First-principles data

At the PET-MAD, by classical dynamics level, Cu₉Tl₂Se₆ (P4/mmm) (element: Cu, temperature: 600, vacancies: 0) shows a universal-potential MD activation energy Q for copper diffusion in the ideal crystal of 0.25 eV.

According to PET-MAD, by classical dynamics, CuBi₂TlSe₄ (R3m) (element: Cu, temperature: 600, vacancies: 0) has a universal-potential MD activation energy Q for copper diffusion in the ideal crystal of 0.32 eV.